DFT results

DFT (r2SCAN) run on orthorhombic Nb2N3 (space group No. 62), (201) facet finished: E_surf = 1.89 J m-2
DFT (r2SCAN) run on cubic Zn2Mn (space group No. 227), (331) facet finished: E_surf = 1.42 J m-2
DFT (r2SCAN) run on tetragonal iron palladium (space group No. 141), (001) facet finished: E_surf = 1.84 J m-2
DFT (r2SCAN) run on trigonal Mn2Te3 (space group No. 163), (11-20) facet finished: E_surf = 0.37 J m-2